Simulation summary

HSE06 on r2SCAN geometries run on amorphous In2O3 (a-In2O3), In atom (bonded to 5 O; 3.00 Å from the defect) at interstitial H (charge -1; as a hydroxyl; nearest metals In at 2.9 Å, In at 2.9 Å, In at 2.9 Å, In at 3.0 Å and In at 3.0 Å) (remark: such values missed their lab check, which had only other elements; a learned potential made the glass; it may ionize in a larger cell; metals trap two of the electrons, and in HSE06 such forms are almost never as stable as charge +1; includes a lasting rearrangement of the glass) finished: ¹¹⁵In nuclear quadrupole coupling constant (C_Q) = 217 MHz